Calculations on anti-rutile dititanium nitride(100) (9.9 Å thick) with DFT (r2SCAN) yield a calculated band-gap energy of 0.00 eV.